4H-carborundum, point defect Pt_C, 1×10²⁰ cm⁻³ neutral defects on carbon k sites in 4H, averaged over crystal directions | HSE06 (partly with r²SCAN force constants) + T-matrix and Boltzmann transport (remark: the same calculation in r2SCAN missed its lab check; from a small supercell, whose images affect the defect strongly) | phonon heat conductivity at a temperature of 200 K: 150 W/mK | phonon heat conductivity at a temperature of 400 K: 96.9 W/mK | phonon heat conductivity at a temperature of 600 K: 74.8 W/mK